r2SCAN with spin–orbit coupling run on CaRhF5 [C2/c], electrons (remark: The undoped crystal's own electrons and holes change the coefficient by 10 μV/K or more up to 10¹⁸ per cm³ at 900 K, and the second set's often at heavier doping and lower temperature too. Those values hang on the gap, and on giving electrons and holes the same relaxation time. r2SCAN usually makes a gap too narrow. HSE06 gives these bands a gap of 3.11 eV) finished: Seebeck coefficient at 300 K (doping 1e+18 per cm³) = -718 μV/K, Seebeck coefficient at 300 K (doping 1e+19 per cm³) = -520 μV/K, Seebeck coefficient at 300 K (doping 1e+20 per cm³) = -323 μV/K, Seebeck coefficient at 300 K (doping 1e+21 per cm³) = -131 μV/K